Calculated properties

| formula | symmetry | method | remark | result |
|---|---|---|---|---|
| NiCoAg10 | I4/mmm, tetragonal | PBEsol | - | bulk modulus B 129 GPa |
| PtRhSi | F-43m, cubic | HSE06 | - | density of states within about 0.2 eV of the Fermi energy 0.256 states/eV per atom; average vF 11.50 10⁵ m/s |
| Ru3GeSi2 | P4/mmm | HSE06 | doubtful: it includes the strain energy of another functional's geometry | formation energy from the elements -0.68 eV atom⁻¹ |
| Ti3S2O4 | C2/m, monoclinic | rVV10 | - | bulk modulus B 49 GPa |